First-principles data

formula & space group & system & method & remark & result \\
\hline
planar-constrained hexagonal h-AlN with 33.3% of the cations replaced by Sc & - & clamped to the wurtzite phase's (0001) plane at -3% biaxial strain, one quasi-random Al32Sc16N48 cell & r2SCAN+rVV10 & not checked against measurements & a-axis length 3.164 Å; cell length c 4.650 Å \\
OsAl & Pm-3m & Os vacancy & r2SCAN + transition-state theory with r2SCAN vibrations & this method missed its lab check on diffusion in compounds; uses lower magnetic states in which it wasn't relaxed & log10 D$_d$ (D$_d$ in cm²/s, diffusivity of the defect itself, T = 300 °C) -27.6 \\
Cl-terminated Si(100)-(2×1) (one Cl per dimer atom) & - & etch step (*Si)2SiCl2 + H2O(g) → (*Si)SiCl2(OH) + *SiH (H2O breaking the Si-Si back bond; once the site has reacted with 1 Cl2), 1.18 nm² cell & HSE06-D3(BJ)//r2SCAN+rVV10 & r2SCAN+rVV10 missed its lab check on barriers; includes the strain of a crowded layer & activation energy E$_a$ with respect to the adsorbed reactant state 0.31 eV; energy of the transition state with respect to the infinitely separated reactants 0.16 eV; back-reaction barrier 1.58 eV; overall E$_a$ (max. rise from any state to a later state) 0.31 eV \\
gas-phase dissociation Hf(EtCp)(NMe2)2⁻ → Hf(NMe2)2⁻ + EtCp & - & - & ωB97M-V//ωB97X-D3(BJ) & not checked against measurements; more diffuse functions might bind the anion more & energy of dissociation at 0 K 4.29 eV \\
reaction Ru(acac)3(g) + 9 H2O(g) → Ru(s) + 15 CO(g) + 39/2 H2(g) & - & acac: acetylacetonate & RPBE//rev-vdW-DF2 & this method missed its lab check, putting depositions too far uphill & ΔE$_{elec}$ of reaction 20.81 eV; reaction free energy at 200 °C with each gas at 1 bar 0.25 eV; reaction free energy at 300 °C with each gas at 1 bar -3.07 eV; reaction free energy at 400 °C with each gas at 1 bar -6.42 eV \\
Rh(CF$_3$C(O)CC(CF$_3$)O)(CO)$_2$/Rh(211) & - & - & rev-vdW-DF2 & this method missed its lab check & formation energy relative to Rh(s), CH$_4$(g), H$_2$O(g), HF(g) and H$_2$(g) 10.60 eV \\
W & Im-3m & in shear on (112) along [11-1], other stresses relaxed & r2SCAN meta-GGA & - & W–W distance for the most elongated W–W neighbor pair under 0% shear strain 2.743 Å; W–W distance for the most elongated W–W neighbor pair under 1.4% shear strain 2.756 Å; W–W distance for the most elongated W–W neighbor pair under 3.5% shear strain 2.780 Å; W–W distance for the most elongated W–W neighbor pair under 7% shear strain 2.825 Å; W–W distance for the most elongated W–W neighbor pair under 10.5% shear strain 2.876 Å; W–W distance for the most elongated W–W neighbor pair under 14% shear strain 2.933 Å \\
rupture of the Si–N linkage of Si(NH2)3–NHSi(OH)3 (a molecular model of silicon nitride) by HF and H3O⁺ acting together in water & - & 3 further explicit waters, etchant at 1 mol/L, its parts already together, associative path & ωB97M-V/SMD//B3LYP-D4 & this method missed its lab check; probably overstates the barrier, as another protonated group would leave first; another path, with a much lower barrier, may be taken instead; ωB97M-V's Si-N barriers are far below those from measured etch rates & gas-phase electronic contribution to the activation free energy at 25 °C 171.8 kJ mol⁻¹; implicit-solvent correction to the activation free energy at 25 °C -88.6 kJ mol⁻¹; zero-point vibrational energy (ZPVE) contribution to the Gibbs energy of activation at 25 °C -12.4 kJ mol⁻¹; finite-temperature enthalpy correction to the Gibbs free energy barrier (without ZPVE) at 25 °C -1.5 kJ mol⁻¹; ΔG‡ − ΔH‡ at 25 °C (entropic term, −TΔS‡) 4.1 kJ mol⁻¹ \\
sinoite (Si$_2$ON$_2$) & - & substitutional Cu impurity at the Si site & DD-RSH-CAM & this method missed its lab check on levels & PL band width W(300 K) for electron capture by the -1 state 0.75 eV \\
Tl$_4$Ba & C2/m & r2SCAN structure, axes b < c < a & r2SCAN + Boltzmann transport with a constant mean free path & not checked against measurements & orbital contribution to the transverse MR ratio (3-axis avg., B·λ = 100 T·nm) 5.5 %; orbital contribution to the transverse MR ratio (3-axis avg., B·λ = 1000 T·nm) 120 %; orbital Δρ/ρ (B ∥ I, three-axis average, Bℓ = 100 T nm) 2.8 %; orbital Δρ/ρ (B ∥ I, three-axis average, Bℓ = 1000 T nm) 42 % \\
m-Hf$_{0.5}$Zr$_{0.5}$O$_2$ (space group P21/c) with substitutional Y at 6.25% and Sc at 6.25% of cation sites plus charge-compensating vacancies at 3.12% of O sites & - & stress-free, one quasi-random Hf14Zr14Y2Sc2O62 cell & r2SCAN+rVV10 & not checked against measurements & mean high-frequency relative permittivity 4.58 \\
bare TiN(100) & - & tetrakis(dimethylamido)molybdenum adsorbed on a full inhibitor layer of aniline (bound by aniline → C6H6N* + ½ H2; 4.5 per nm²), 1.78 nm² cell, gas at 10 Pa & transition-state theory on optB88-vdW//r2SCAN+rVV10 & not checked against measurements; its electronic state is in doubt; with estimated vibrations & log10(equilibrium coverage) of the molecularly adsorbed species at 250 °C, as a fraction of sites and with reactions neglected -7.2 \\
Si2CN4 & Aea2 & interstitial F & r2SCAN with HSE06 band edges & a lower state may be missing; the guest may have taken a host atom's site & zero-phonon line energy E$_{ZPL}$ for capture of an electron by the defect with charge 0 4.20 eV; reorganization energy for electron capture by the q = 0 defect 1.34 eV; PL band width W(300 K) for electron capture by the 0 state 0.79 eV \\
gaseous SnH2(NH2)2 & - & name: diamidodihydridotin & ωB97M-V without VV10//ωB97X-D3(BJ) & - & electric dipole moment 1.52 D \\
an isolated pair of neutral He and Tc atoms & - & lowest electronic state found, classical scattering by the repulsive part of the potential, He striking Tc at rest, by laboratory energy & scalar-relativistic r2SCAN & not checked against measurements & nuclear stopping cross section at 104 eV 12.2 eV Å²; nuclear stopping cross section at 312 eV 18.9 eV Å²; nuclear stopping cross section at 1041 eV 25.8 eV Å²; nuclear stopping cross section at 3123 eV 27.0 eV Å² \\
Mo (110), bare & - & tetrakis(dimethylamido)hafnium adsorbed on a full inhibitor layer of acetic acid (bound by AcOH → C2H3O* + O* + ½ H2; 3.9 per nm²), 1.54 nm² cell & transition-state theory on rev-vdW-DF2//r2SCAN+rVV10 & not checked against measurements; with estimated vibrations & Arrhenius activation energy for molecular desorption (250 °C) 0.65 eV; base-10 logarithm of the rate constant for desorption of the intact molecule in s⁻¹ at 150 °C 11.3; base-10 logarithm of the rate constant for desorption of the intact molecule in s⁻¹ at 250 °C 12.8 \\